Relaxed structures from a DFT study of these cases:
- an O vacancy with added 2 H near the interface of SiO2 on GaN(1-100)
- an O vacancy near the interface of SiO2 on GaN(1-100)

They can include metastable forms and reference structures, such as a clean host or a free molecule. Learned potentials proposed many of the starting structures, and made any amorphous part.

A periodic cell (Ga80H6N80O69Si35, charge +1, net moment 1 μB), relaxed in r2SCAN:
270
Lattice="12.7344 0 0 0 10.3688 0 -0.7418 0.9081 25.2844" pbc="T T T"
N 10.899 4.726 0.404
Ga 10.912 2.753 0.581
Ga 10.938 7.959 0.639
Ga 1.392 8.063 0.639
N 10.86 9.913 0.64
N 1.476 10.052 0.607
Ga 1.411 2.816 0.681
N 7.716 4.632 0.709
N 1.404 4.768 0.671
N 4.585 4.862 0.678
Ga 7.74 8.038 0.677
Ga 4.602 2.903 0.809
Ga 4.554 8.089 0.822
N 4.631 10.038 0.827
Ga 7.738 2.717 0.933
N 7.706 10.006 0.892
Ga 12.526 0.257 1.487
Ga 9.346 5.382 1.535
Ga 12.484 5.441 1.459
N 12.516 2.206 1.566
Ga 2.968 5.498 1.609
N 9.344 7.329 1.605
N 12.54 7.39 1.593
Ga 9.353 0.23 1.709
Ga 2.995 0.301 1.692
N 2.988 2.25 1.682
N 9.412 2.173 1.714
Ga 6.183 5.446 1.673
N 2.923 7.438 1.685
N 6.17 7.389 1.683
Ga 6.16 0.284 1.83
N 6.123 2.221 1.831
N 12.504 4.793 3.341
Ga 12.511 2.833 3.402
N 2.97 4.817 3.443
N 9.349 4.783 3.408
Ga 9.349 7.981 3.437
Ga 12.524 8.016 3.416
N 12.529 9.98 3.367
Ga 9.375 2.833 3.505
Ga 2.969 2.863 3.498
N 6.159 4.808 3.505
Ga 2.943 8.036 3.503
Ga 6.166 8.011 3.513
N 9.352 9.937 3.51
N 2.97 9.992 3.499
Ga 6.156 2.861 3.603
N 6.154 9.958 3.604
Ga 1.347 5.433 4.328
Ga 10.944 5.424 4.328
Ga 7.777 0.235 4.436
Ga 10.961 0.231 4.359
Ga 1.352 0.256 4.355
Ga 4.545 0.254 4.445
N 1.357 2.209 4.371
N 7.782 2.192 4.441
N 10.962 2.185 4.399
Ga 4.55 5.448 4.394
Ga 7.777 5.428 4.383
N 1.351 7.383 4.397
N 4.546 7.392 4.41
N 7.771 7.37 4.403
N 10.946 7.372 4.367
N 4.541 2.206 4.452
Ga 1.359 2.833 6.202
Ga 10.933 2.828 6.218
N 1.357 4.786 6.184
N 4.559 4.791 6.234
N 7.764 4.781 6.226
N 10.927 4.781 6.184
Ga 1.361 8.014 6.22
Ga 4.553 8.014 6.24
Ga 7.766 8.009 6.228
Ga 10.935 8.007 6.196
N 1.364 9.97 6.202
N 10.94 9.96 6.204
Ga 4.554 2.84 6.261
Ga 7.77 2.831 6.258
N 4.55 9.964 6.266
N 7.764 9.959 6.261
N 2.948 2.186 7.135
N 12.513 2.185 7.138
Ga 2.948 5.424 7.113
Ga 6.167 5.42 7.133
Ga 9.354 5.417 7.14
Ga 12.506 5.417 7.119
N 6.161 7.369 7.13
N 9.359 7.368 7.149
N 12.511 7.367 7.144
Ga 2.947 10.603 7.132
Ga 6.16 10.605 7.134
Ga 9.361 10.601 7.142
Ga 12.515 10.604 7.119
N 6.164 2.19 7.157
N 9.355 2.186 7.181
N 2.951 7.375 7.156
Ga 2.956 2.824 8.947
Ga -0.243 2.827 8.953
Ga 6.171 2.833 8.976
Ga 9.335 2.826 9.012
N -0.242 4.775 8.97
N 2.951 4.775 8.953
N 6.172 4.779 8.982
N 9.344 4.773 8.99
Ga -0.227 7.997 8.967
Ga 2.953 7.998 8.992
Ga 6.166 7.998 8.95
Ga 9.358 8.006 8.974
N -0.23 9.95 8.955
N 2.955 9.953 8.98
N 6.162 9.951 8.963
N 9.347 9.962 8.982
N 1.356 2.161 9.838
Ga 4.575 10.586 9.836
N 4.565 2.168 9.858
N 10.928 2.187 9.938
Ga 1.357 5.417 9.867
Ga 4.553 5.412 9.852
Ga 7.765 5.396 9.925
Ga 10.917 5.4 9.937
N 1.344 7.365 9.92
N 4.577 7.363 9.875
N 7.757 7.351 9.868
N 10.942 7.354 9.931
Ga 1.346 10.58 9.851
Ga 7.742 10.613 9.868
Ga 10.937 10.599 9.889
N 7.733 2.199 9.961
Ga 1.332 2.849 11.611
Ga 4.571 2.838 11.65
N 1.342 4.772 11.686
N 4.556 4.764 11.671
Ga 4.608 7.965 11.705
Ga 7.769 8.013 11.657
N 1.334 9.902 11.711
N 4.589 9.92 11.695
N 10.947 9.936 11.708
N 7.724 9.965 11.678
Ga 7.71 2.838 11.813
Ga 10.924 2.841 11.764
N 7.78 4.776 11.794
N 10.89 4.784 11.803
Ga 1.314 7.95 11.773
Ga 10.947 7.983 11.751
N 2.934 2.133 12.446
Ga 2.962 10.539 12.371
N 2.973 7.3 12.492
N -0.176 2.13 12.629
N 9.329 2.141 12.643
Ga 6.139 5.379 12.636
Ga 9.331 10.579 12.579
Ga 2.955 5.329 12.666
Ga -0.22 5.359 12.713
N 6.219 7.333 12.65
N 9.331 7.407 12.651
Ga -0.238 10.532 12.692
Ga 6.168 10.552 12.677
N 6.072 2.147 12.763
Ga 9.331 5.422 12.836
N -0.23 7.31 12.867
H 3.007 7.592 13.5
H 9.365 2.412 13.629
H 2.923 4.878 14.131
Si 2.895 2.004 14.158
Si 0.004 2.784 14.243
O -0.168 4.366 14.245
O 6.036 4.462 14.202
O 6.092 9.557 14.201
O 9.259 9.783 14.186
H 2.997 10.79 14.243
Si 5.753 2.907 14.348
Si 6.426 7.993 14.291
Si 9.295 8.186 14.25
O -0.121 9.598 14.26
Si 12.239 8.054 14.505
O 9.392 4.976 14.611
O 1.495 2.368 14.797
O 4.195 2.618 14.8
O 7.901 7.644 14.882
O 10.688 7.734 14.918
O 11.66 1.938 15.086
O 5.403 7.122 15.184
Si 3.873 7.56 15.449
O 6.529 2.154 15.511
O 0.272 7.398 15.773
O 3.934 9.04 16.112
Si 9.31 4.674 16.198
O 3.153 6.392 16.28
Si 11.367 2.287 16.642
O 10.378 3.534 16.626
O 7.861 4.073 16.595
Si 7.246 2.621 16.884
O 8.297 1.427 17.045
O 9.564 5.878 17.243
O 0.036 2.702 17.318
O 10.786 1.005 17.44
Si 0.147 7.594 17.407
O 0.497 9.159 17.637
Si 3.961 9.278 17.715
Si 2.852 6.461 17.883
O 2.825 10.399 17.977
O 1.257 6.61 18.072
O 11.474 7.298 18.12
Si 9.346 1.07 18.192
O 6.34 2.712 18.199
O 3.631 7.811 18.35
O 5.362 9.726 18.357
O 3.464 5.157 18.579
Si 10.104 6.569 18.599
Si 1.404 10.004 18.669
Si 0.39 2.504 18.887
O 8.927 10.08 18.882
O 8.942 7.569 19.105
O 0.665 0.947 19.19
O 1.669 3.384 19.19
O 9.385 2.278 19.274
O 4.182 2.741 19.511
Si 3.105 3.925 19.578
Si 5.767 2.493 19.688
O 11.9 3.009 19.788
O 10.41 5.647 19.919
Si 8.573 8.905 19.917
O 1.781 9.029 19.87
Si 5.675 9.832 19.966
O 6.033 1.009 20.254
O 6.991 8.946 20.305
Si 10.529 2.441 20.42
O 6.433 3.481 20.777
O 4.328 9.409 20.784
O 10.835 0.956 20.956
O 3.125 7.086 20.964
Si 2.88 8.674 20.989
O 3.09 4.477 21.086
O 8.12 5.46 21.154
O 9.501 9.067 21.238
Si 9.715 5.143 21.309
O 5.387 5.824 21.277
O 9.978 3.545 21.454
Si 6.67 4.862 21.568
Si 3.797 5.805 21.643
O 12.091 9.021 21.776
Si 10.747 9.945 21.802
O 2.077 9.065 22.313
O 10.327 5.799 22.692
Si 0.568 9.278 22.854
O 0.332 10.877 23.134
O 6.711 4.721 23.185
O 3.437 5.789 23.223
O 10.559 10.454 23.316
O 2.644 0.926 23.842
O 8.227 11.064 23.814
O 5.439 11.101 23.879
O 8.265 6.652 23.962
Si 9.873 6.498 24.093
O 5.621 6.849 24.15
O 0.472 8.419 24.211
Si 9.758 1.062 24.28
Si 1.111 1.31 24.267
Si 6.899 5.893 24.271
O 10.105 2.627 24.352
O 0.79 2.871 24.365
Si 4.037 6.652 24.428
O 10.437 7.958 24.355
Si 6.875 1.194 24.532
Si 4.045 1.333 24.499
O 4.097 2.928 24.549
O 3.469 8.131 24.549
H 7.031 8.763 24.452
O 6.973 2.767 24.652
H 0.7 6.021 24.992

A periodic cell (Ga80H6N80O69Si35, charge +1, net moment 1 μB), relaxed in r2SCAN:
270
Lattice="12.7344 0 0 0 10.3688 0 -0.7418 0.9081 25.2844" pbc="T T T"
N 10.899 4.724 0.406
Ga 10.911 2.751 0.584
Ga 10.938 7.957 0.641
Ga 1.391 8.059 0.638
N 10.859 9.91 0.641
N 1.475 10.049 0.609
Ga 1.41 2.813 0.684
N 7.716 4.629 0.71
N 1.403 4.764 0.673
N 4.583 4.858 0.674
Ga 7.74 8.035 0.679
Ga 4.6 2.9 0.81
Ga 4.553 8.085 0.822
N 4.629 10.034 0.829
Ga 7.737 2.714 0.936
N 7.705 10.003 0.895
Ga 12.525 0.254 1.488
Ga 9.345 5.379 1.537
Ga 12.484 5.438 1.462
N 12.515 2.203 1.568
Ga 2.967 5.494 1.609
N 9.343 7.326 1.608
N 12.54 7.387 1.595
Ga 9.353 0.227 1.711
Ga 2.994 0.298 1.694
N 2.987 2.246 1.684
N 9.412 2.17 1.716
Ga 6.181 5.443 1.672
N 2.922 7.434 1.686
N 6.169 7.386 1.684
Ga 6.158 0.281 1.832
N 6.122 2.218 1.833
N 12.505 4.79 3.344
Ga 12.511 2.83 3.405
N 2.97 4.814 3.445
N 9.35 4.78 3.411
Ga 9.35 7.978 3.439
Ga 12.525 8.014 3.418
N 12.528 9.978 3.369
Ga 9.375 2.83 3.508
Ga 2.969 2.861 3.5
N 6.157 4.806 3.506
Ga 2.942 8.033 3.504
Ga 6.165 8.008 3.515
N 9.353 9.935 3.512
N 2.97 9.989 3.502
Ga 6.155 2.858 3.604
N 6.153 9.955 3.607
Ga 1.347 5.431 4.331
Ga 10.944 5.422 4.331
Ga 7.777 0.233 4.438
Ga 10.961 0.228 4.362
Ga 1.352 0.253 4.358
Ga 4.545 0.252 4.448
N 1.356 2.207 4.374
N 7.782 2.189 4.443
N 10.962 2.182 4.402
Ga 4.549 5.445 4.397
Ga 7.776 5.425 4.384
N 1.351 7.381 4.401
N 4.545 7.389 4.413
N 7.771 7.368 4.404
N 10.947 7.37 4.37
N 4.54 2.204 4.454
Ga 1.359 2.831 6.205
Ga 10.934 2.827 6.221
N 1.358 4.784 6.187
N 4.559 4.789 6.237
N 7.764 4.779 6.227
N 10.929 4.779 6.188
Ga 1.361 8.011 6.224
Ga 4.552 8.012 6.243
Ga 7.767 8.007 6.229
Ga 10.937 8.005 6.2
N 1.364 9.968 6.205
N 10.941 9.958 6.207
Ga 4.553 2.838 6.264
Ga 7.77 2.829 6.26
N 4.549 9.962 6.269
N 7.764 9.957 6.263
N 2.948 2.184 7.139
N 12.513 2.183 7.143
Ga 2.948 5.422 7.118
Ga 6.167 5.418 7.135
Ga 9.355 5.415 7.142
Ga 12.507 5.415 7.125
N 6.162 7.367 7.129
Ga 2.946 10.601 7.136
Ga 6.16 10.604 7.135
Ga 9.362 10.6 7.144
Ga 12.516 10.602 7.124
N 6.164 2.188 7.158
N 9.355 2.185 7.183
N 2.95 7.374 7.162
N 9.361 7.366 7.15
N 12.513 7.365 7.152
Ga 6.17 7.998 8.948
Ga -0.241 2.826 8.958
Ga 2.955 2.823 8.951
Ga 6.171 2.832 8.977
Ga 9.337 2.825 9.013
N -0.239 4.774 8.976
N 2.95 4.775 8.959
N 6.173 4.778 8.984
N 9.347 4.772 8.991
Ga -0.227 7.996 8.976
Ga 2.952 7.995 8.999
Ga 9.361 8.005 8.975
N -0.229 9.948 8.962
N 2.954 9.95 8.984
N 6.163 9.95 8.964
N 9.348 9.96 8.984
N 1.357 2.158 9.844
Ga 4.574 10.584 9.837
N 4.565 2.165 9.859
N 10.928 2.186 9.942
Ga 1.359 5.417 9.88
Ga 4.554 5.41 9.858
Ga 7.767 5.395 9.925
Ga 10.918 5.399 9.941
N 7.761 7.349 9.866
N 1.344 7.366 9.936
N 4.582 7.362 9.872
N 10.941 7.353 9.937
Ga 1.347 10.576 9.859
Ga 7.743 10.613 9.868
Ga 10.936 10.598 9.894
N 7.734 2.199 9.962
Ga 1.334 2.846 11.616
Ga 4.573 2.834 11.65
N 1.343 4.768 11.697
N 4.56 4.757 11.675
Ga 4.622 7.972 11.706
Ga 7.773 8.014 11.653
N 1.333 9.902 11.725
N 4.59 9.921 11.696
N 10.945 9.936 11.714
N 7.724 9.966 11.676
Ga 7.712 2.837 11.813
Ga 10.925 2.841 11.768
N 7.783 4.774 11.795
N 10.892 4.784 11.807
Ga 1.309 7.955 11.804
Ga 10.944 7.982 11.758
N 2.936 2.13 12.448
N 2.986 7.25 12.393
Ga 2.965 10.534 12.38
N -0.176 2.13 12.632
N 9.329 2.14 12.647
Ga 6.141 5.377 12.635
N 6.226 7.332 12.639
Ga 9.329 10.577 12.585
Ga 2.96 5.325 12.681
Ga -0.219 5.357 12.721
N 9.326 7.406 12.655
Ga -0.242 10.533 12.699
Ga 6.17 10.554 12.676
N 6.074 2.146 12.763
Ga 9.332 5.422 12.836
N -0.238 7.31 12.88
H 9.363 2.412 13.632
H 2.929 4.872 14.143
H 3.085 7.803 14.093
Si 2.899 2.001 14.161
Si 0.007 2.781 14.247
O 6.042 4.463 14.203
O 6.081 9.556 14.196
O 9.232 9.778 14.19
H 3.005 10.788 14.247
Si 5.757 2.908 14.347
O -0.163 4.364 14.253
Si 6.407 7.99 14.28
Si 9.274 8.182 14.256
O -0.139 9.6 14.268
Si 12.22 8.056 14.515
O 9.408 4.982 14.612
O 1.498 2.361 14.799
O 4.198 2.621 14.802
O 7.876 7.634 14.884
O 10.668 7.738 14.926
O 11.659 1.937 15.087
O 5.333 7.132 15.123
Si 3.818 7.598 15.397
O 6.535 2.153 15.507
O 0.25 7.405 15.785
O 3.909 9.061 16.085
Si 9.321 4.679 16.198
O 3.087 6.442 16.23
Si 11.371 2.288 16.643
O 10.387 3.539 16.631
O 7.87 4.077 16.583
Si 7.255 2.627 16.876
O 8.305 1.431 17.04
O 9.571 5.88 17.247
O 0.044 2.701 17.312
O 10.792 1.008 17.444
Si 0.133 7.609 17.415
O 0.487 9.176 17.638
Si 3.955 9.285 17.69
Si 2.835 6.477 17.843
O 2.822 10.407 17.965
O 1.245 6.624 18.075
O 11.463 7.319 18.136
Si 9.349 1.069 18.19
O 6.351 2.727 18.19
O 3.628 7.815 18.317
O 5.357 9.729 18.335
O 3.455 5.165 18.521
Si 10.099 6.573 18.607
Si 1.405 10.016 18.664
Si 0.394 2.514 18.884
O 8.932 10.072 18.867
O 8.928 7.562 19.113
O 0.678 0.961 19.196
O 1.663 3.408 19.187
O 9.381 2.271 19.279
O 4.18 2.758 19.473
Si 3.107 3.947 19.543
Si 5.762 2.507 19.672
O 11.895 3.014 19.777
O 10.412 5.649 19.923
Si 8.568 8.908 19.912
O 1.781 9.035 19.861
Si 5.668 9.843 19.945
O 6.024 1.02 20.232
O 6.985 8.96 20.291
Si 10.531 2.439 20.417
O 6.419 3.49 20.77
O 4.323 9.427 20.768
O 10.845 0.956 20.953
O 3.138 7.101 20.952
Si 2.88 8.685 20.98
O 3.111 4.5 21.05
O 8.125 5.453 21.158
O 9.496 9.074 21.233
Si 9.72 5.14 21.313
O 5.402 5.845 21.274
O 9.984 3.542 21.455
Si 6.671 4.866 21.567
Si 3.81 5.821 21.629
O 12.087 9.019 21.776
Si 10.745 9.946 21.799
O 2.074 9.067 22.306
O 10.332 5.795 22.696
Si 0.567 9.277 22.852
O 0.33 10.875 23.135
O 6.705 4.719 23.183
O 3.443 5.793 23.208
O 10.556 10.455 23.313
O 2.643 0.921 23.843
O 8.226 11.062 23.816
O 5.437 11.097 23.882
O 8.265 6.645 23.962
Si 9.873 6.495 24.096
O 5.621 6.848 24.154
O 0.473 8.417 24.209
Si 9.757 1.061 24.281
Si 1.109 1.307 24.269
Si 6.897 5.89 24.272
O 10.103 2.625 24.354
O 0.79 2.868 24.367
Si 4.036 6.65 24.423
O 10.435 7.956 24.357
Si 6.873 1.192 24.535
Si 4.043 1.328 24.501
O 4.094 2.924 24.55
O 3.467 8.127 24.548
H 7.034 8.76 24.454
O 6.97 2.765 24.654
H 0.698 6.017 24.993

A periodic cell (Ga80H6N80O69Si35), relaxed in r2SCAN:
270
Lattice="12.7344 0 0 0 10.3688 0 -0.7418 0.9081 25.2844" pbc="T T T"
N 10.903 4.726 0.401
Ga 10.915 2.753 0.58
Ga 10.94 7.959 0.638
Ga 1.392 8.061 0.646
N 10.863 9.913 0.634
N 1.48 10.051 0.607
Ga 1.413 2.815 0.683
N 7.719 4.628 0.705
N 1.406 4.765 0.669
N 4.586 4.857 0.674
Ga 7.742 8.035 0.67
Ga 4.604 2.9 0.81
Ga 4.555 8.084 0.821
N 4.633 10.034 0.821
Ga 7.74 2.714 0.932
N 7.709 10.005 0.885
Ga 12.528 0.255 1.488
Ga 9.348 5.38 1.535
Ga 12.487 5.439 1.462
N 12.518 2.204 1.562
Ga 2.97 5.494 1.61
N 9.344 7.326 1.595
N 12.54 7.387 1.591
Ga 9.356 0.228 1.706
Ga 2.999 0.298 1.694
N 2.99 2.246 1.679
N 9.415 2.171 1.708
Ga 6.185 5.442 1.673
N 2.925 7.434 1.682
N 6.173 7.385 1.675
Ga 6.162 0.28 1.828
N 6.126 2.216 1.827
N 12.505 4.787 3.336
Ga 12.513 2.828 3.403
N 2.97 4.81 3.438
N 9.351 4.777 3.4
Ga 9.35 7.976 3.43
Ga 12.525 8.011 3.417
N 12.53 9.975 3.36
Ga 9.376 2.828 3.504
Ga 2.97 2.858 3.5
N 6.159 4.802 3.499
Ga 2.943 8.029 3.504
Ga 6.166 8.004 3.511
N 9.354 9.932 3.5
N 2.971 9.985 3.494
Ga 6.156 2.855 3.602
N 6.154 9.952 3.597
Ga 1.347 5.426 4.332
Ga 10.945 5.417 4.328
Ga 1.352 0.248 4.356
Ga 4.545 0.246 4.445
Ga 7.779 0.229 4.432
Ga 10.962 0.224 4.357
N 1.357 2.202 4.365
N 4.542 2.199 4.445
N 7.784 2.185 4.432
N 10.963 2.178 4.392
Ga 4.549 5.44 4.396
Ga 7.778 5.421 4.381
N 1.35 7.376 4.389
N 4.547 7.384 4.399
N 7.774 7.363 4.386
N 10.945 7.365 4.354
Ga 1.358 2.822 6.204
Ga 10.935 2.819 6.218
N 1.356 4.774 6.177
N 4.557 4.779 6.227
N 7.765 4.77 6.214
N 10.928 4.77 6.175
Ga 1.358 8.001 6.221
Ga 4.55 8.001 6.239
Ga 7.769 7.998 6.218
Ga 10.936 7.996 6.189
N 7.766 9.949 6.247
N 1.36 9.958 6.193
N 10.941 9.95 6.192
Ga 4.551 2.829 6.262
Ga 7.77 2.821 6.255
N 4.546 9.953 6.256
N 2.946 2.171 7.127
N 6.164 2.178 7.142
N 12.512 2.172 7.133
Ga 2.945 5.412 7.12
Ga 6.166 5.408 7.131
Ga 9.355 5.404 7.137
Ga 12.505 5.405 7.125
N 2.947 7.361 7.14
N 6.168 7.355 7.098
N 9.362 7.355 7.13
N 12.503 7.354 7.128
Ga 2.942 10.586 7.135
Ga 6.159 10.593 7.126
Ga 9.363 10.589 7.135
Ga 12.515 10.591 7.122
N 9.356 2.174 7.17
Ga 2.951 2.807 8.95
N 2.945 4.756 8.948
Ga 6.168 7.982 8.927
N -0.236 9.935 8.948
N 6.163 9.937 8.941
Ga -0.239 2.81 8.958
Ga 6.165 2.818 8.971
Ga 9.337 2.81 9.008
N -0.244 4.756 8.963
N 6.171 4.76 8.967
N 9.347 4.756 8.977
Ga -0.233 7.979 8.965
Ga 2.943 7.966 8.998
Ga 9.364 7.988 8.962
N 2.945 9.928 8.966
N 9.35 9.945 8.963
N 1.354 2.132 9.834
N 4.563 2.142 9.84
N 4.594 7.345 9.813
N 7.765 7.329 9.828
Ga 4.567 10.558 9.826
Ga 7.742 10.597 9.847
N 7.734 2.182 9.943
N 10.925 2.167 9.933
Ga 1.357 5.41 9.885
Ga 4.547 5.403 9.858
Ga 7.763 5.377 9.914
Ga 10.918 5.38 9.938
N 10.934 7.334 9.925
N 1.318 7.351 9.894
Ga 1.344 10.547 9.863
Ga 10.933 10.578 9.889
Ga 1.337 2.827 11.612
Ga 4.565 2.814 11.639
Ga 7.764 7.992 11.617
N 7.727 9.946 11.644
N 1.324 4.737 11.683
N 4.566 4.723 11.656
Ga 4.545 7.91 11.687
N 1.327 9.866 11.713
N 4.582 9.89 11.661
N 10.936 9.91 11.702
Ga 7.708 2.816 11.8
Ga 10.925 2.818 11.766
N 7.783 4.751 11.778
N 10.883 4.76 11.801
Ga 1.38 7.893 11.811
Ga 10.949 7.954 11.756
N 2.936 2.09 12.43
N 2.99 7.223 12.393
Ga 2.963 10.48 12.379
N -0.18 2.096 12.626
N 9.325 2.112 12.636
Ga 6.128 5.361 12.611
N 6.226 7.31 12.561
N 9.311 7.381 12.634
Ga 6.157 10.527 12.626
Ga 9.32 10.546 12.574
N 6.077 2.12 12.745
Ga -0.216 5.337 12.712
Ga 2.962 5.378 12.678
Ga -0.24 10.493 12.685
Ga 9.322 5.401 12.826
N -0.251 7.285 12.88
H 9.355 2.385 13.621
Si 2.906 1.986 14.139
H 2.909 4.74 14.081
O 6.082 9.546 14.147
Si 0.01 2.756 14.234
O -0.182 4.335 14.244
O 6.067 4.437 14.183
Si 6.343 7.966 14.196
Si 9.224 8.143 14.238
O 9.19 9.742 14.176
H 3.007 10.775 14.243
Si 5.767 2.885 14.328
O -0.199 9.58 14.268
H 2.777 8.253 14.446
Si 12.182 8.03 14.509
O 9.383 4.968 14.616
O 1.502 2.339 14.786
O 4.214 2.582 14.789
O 7.804 7.595 14.841
O 5.157 7.146 14.912
O 10.623 7.706 14.916
O 11.667 1.924 15.098
Si 3.744 7.759 15.407
O 6.554 2.151 15.502
O 0.201 7.41 15.808
Si 9.316 4.678 16.203
O 4.183 9.102 16.214
O 3.091 6.566 16.277
Si 11.384 2.298 16.644
O 10.39 3.542 16.637
O 7.874 4.073 16.629
Si 7.272 2.606 16.872
O 8.35 1.43 17.015
O 9.579 5.888 17.25
O 0.054 2.731 17.311
Si 0.136 7.632 17.43
O 10.824 1.02 17.472
O 0.528 9.191 17.66
Si 4.041 9.309 17.788
Si 2.848 6.539 17.874
O 2.874 10.417 18
O 1.25 6.66 18.113
Si 9.368 1.076 18.19
O 6.385 2.636 18.206
O 11.458 7.362 18.158
O 3.641 7.856 18.417
O 3.464 5.206 18.529
O 5.409 9.768 18.484
Si 10.097 6.598 18.604
Si 1.447 10.038 18.679
Si 0.411 2.539 18.877
O 8.924 10.093 18.885
O 8.915 7.579 19.115
O 0.709 0.99 19.187
O 1.676 3.439 19.188
O 9.391 2.28 19.28
O 4.198 2.783 19.448
Si 3.126 3.974 19.53
Si 5.772 2.51 19.686
O 11.912 3.029 19.779
O 10.415 5.673 19.922
Si 8.583 8.924 19.932
O 1.805 9.097 19.915
Si 5.696 9.875 20.082
O 6.006 1.065 20.366
Si 10.546 2.454 20.412
O 7.025 9.001 20.404
O 6.43 3.544 20.736
O 4.353 9.421 20.889
O 10.865 0.973 20.955
O 3.143 4.501 21.05
O 3.119 7.106 20.978
Si 2.893 8.696 21.025
O 8.136 5.485 21.166
O 9.542 9.072 21.23
Si 9.729 5.158 21.309
O 5.41 5.886 21.282
O 9.992 3.559 21.447
Si 6.678 4.9 21.559
Si 3.817 5.83 21.635
O -0.625 9.026 21.778
Si 10.774 9.96 21.798
O 2.084 9.054 22.355
O 10.344 5.804 22.696
Si 0.573 9.275 22.869
O 0.336 10.875 23.142
O 6.705 4.725 23.174
O 3.453 5.783 23.215
O 10.567 10.463 23.31
O 2.648 0.932 23.838
O 8.232 11.065 23.808
O 5.443 11.101 23.875
O 8.268 6.642 23.956
Si 9.877 6.5 24.094
O 5.626 6.85 24.155
O 0.457 8.414 24.222
Si 9.763 1.064 24.277
Si 1.115 1.311 24.271
O 10.106 2.63 24.348
Si 6.9 5.889 24.27
O 0.793 2.872 24.364
Si 4.041 6.647 24.427
O 10.43 7.963 24.35
H 7.035 8.766 24.444
Si 6.879 1.195 24.528
Si 4.05 1.332 24.497
O 4.103 2.928 24.547
O 3.471 8.123 24.548
O 6.977 2.769 24.645
H 0.701 6.02 24.99
